First-principles data

Calculations on DyO4V2 (space group Fddd) with r2SCAN+U (remark: 4f moments left out) yield a largest atomic moment of 1.81 μB, a magnetisation of 0.00 T and a lead of parallel spins over the best other order of -78 meV per magnetic atom.